Simulation summary

With r²SCAN + harmonic transition-state theory, we obtain for a near-interfacial Si DB (back bonds to 2 O and 1 Si) in the SiO2/Si0.75Ge0.25(110) structure with Si0.75Ge0.25 constrained in-plane to the Si lattice (1.4 Å into the amorphous SiO2 from interface 1, total charge +1, reaction: Si-H + H on an anion → bare Si + H2) (remark: one path at one site in one model; only H's modes are counted; no tunnelling; the same calculation in HSE06 missed its lab check) a kinetic isotope effect on the forward rate, hydrogen over deuterium (at 125 °C) of 3.9, a kinetic isotope effect on the forward rate, hydrogen over deuterium (at 400 °C) of 2.4, a kinetic isotope effect on the reverse rate, hydrogen over deuterium (at 125 °C) of 2.0 and a kinetic isotope effect on the reverse rate, hydrogen over deuterium (at 400 °C) of 1.9.

With r²SCAN + harmonic transition-state theory, we obtain for host O atom near the interface of a-SiO2 on a-InGaZnO4 (4.2 Å into the amorphous InGaZnO4 from interface 1, total charge +1, reaction: O-H → H on another O, sought towards the channel's middle) (remark: one path at one site in one model; the reactants have a lower arrangement; only H's modes are counted, with one too many at the saddle; no tunnelling; not checked against measurements) a kinetic isotope effect on the forward rate, hydrogen over deuterium (at 125 °C) of 2.5 and a kinetic isotope effect on the forward rate, hydrogen over deuterium (at 400 °C) of 1.6.

Calculations on a C dangling bond (backed by three Si) near the interface of SiO2 on 4H-SiC(1-100) (0.2 Å into the 4H-SiC from interface 1, total charge 0, reaction: C• + H2 → C-H + H) with r²SCAN + harmonic transition-state theory (remark: one path at one site in one model; only H's modes are counted; no tunnelling; the same calculation in HSE06 missed its lab check) yield a kinetic isotope effect on the forward rate, hydrogen over deuterium (at 125 °C) of 4.1, a kinetic isotope effect on the forward rate, hydrogen over deuterium (at 400 °C) of 2.8, a kinetic isotope effect on the reverse rate, hydrogen over deuterium (at 125 °C) of 2.7 and a kinetic isotope effect on the reverse rate, hydrogen over deuterium (at 400 °C) of 2.0.